DFT results

formula, space group, system, functional, remark, defect formation enthalpy ΔH_f [eV]
Zr3Ir2RhAl3, P31m, "neutral Al vacancy, 27-atom cell, from the pure elements", PET-OMAD-S (machine-learned potential), -, 2.59
Y4Ag3Ga, R-3m, "neutral Ag vacancy (site 1 of 2), 32-atom cell, from the pure elements", r²SCAN, -, 1.46
Zn₂Hg₃Se₂Te₃, Cm, "neutral V_{Zn} (next to 2 Se and 2 Te), 30-atom cell, μ_i = μ_i(pure element)", vdW-DF-cx, doubtful: it includes the strain energy of another functional's geometry, 1.70
BaMnS2O8, P321, "neutral O interstitial, 36-atom cell, from the pure elements", BEEF-vdW, doubtful: it includes the strain energy of another functional's geometry, 2.22
VRbOBr₄, C2, "neutral Oᵢ, 28-atom cell, μ_i = μ_i(pure element)", r2SCAN+D3(BJ)-ATM, -, -0.22
Mo₃NbTi₄C₄, R3m, "neutral Ti_{Mo}, 24-atom cell, μ_i = μ_i(pure element)", PET-OMAD-S (machine-learned potential), -, -0.78
Mo₃Nb₂S₇Se₃, -, "neutral Nb_{Se} (site 2 of 3) in a sheet, 30-atom cell, μ_i = μ_i(pure element)", LDA, doubtful: it includes the strain energy of another functional's geometry, 3.39
InY₅Se₄, I4/m, "neutral Yᵢ, 30-atom cell, μ_i = μ_i(pure element)", r²SCAN, -, 4.81